{"compound": "CsRbGeCl4", "space_group": "I4mm", "method": "LDA", "formation enthalpy [eV per atom]": -1.72}
{"compound": "HfTiIr2Au2Ga2", "space_group": "P-4m2", "method": "SG4", "N(E) within ~0.2 eV of E_F [states/eV per atom]": 0.504}
{"compound": "GaAl3AsBi3", "space_group": "P3m1", "method": "HSE06", "bulk elastic modulus [GPa]": 49}
{"compound": "In4AlAs3Sb2", "space_group": "R3m", "system": "biaxially strained by +0.75% in the (0001) plane", "method": "PBEsol", "wavenumber of the lowest-lying optical phonon at the Brillouin zone centre (negative if imaginary) [cm⁻¹]": 26.97}
{"compound": "Ge2SiC", "space_group": "P-4m2", "system": "uniaxial strain ∥ [110]: +2.25%", "method": "r2SCAN", "unit-cell parameter a [Å]": 3.600, "c-axis length [Å]": 5.122, "theoretical density [g cm⁻³]": 4.638, "average nearest-neighbor distance [Å]": 2.159, "distance from carbon to the closest atom in its first coordination shell [Å]": 2.103, "maximum distance from C to its first-shell neighbors [Å]": 2.103}
{"compound": "TiRuRhGe", "space_group": "F-43m", "system": "with the lattice vectors of MnRuRhGe", "method": "r2SCAN", "N(E) within ~0.2 eV of E_F [states/eV per atom]": 1.205, "average Fermi velocity [10⁵ m/s]": 1.841}
{"compound": "Ba5AsP7", "space_group": "Cm", "system": "with the lattice vectors of Ca5AsP7", "method": "HSE06", "calculated minimum direct band gap [eV]": 0.933}
{"compound": "Mo3Rh2Pt", "space_group": "P3m1", "method": "LDA+SOC", "N(E) within ~0.2 eV of E_F [states/eV per atom]": 1.061}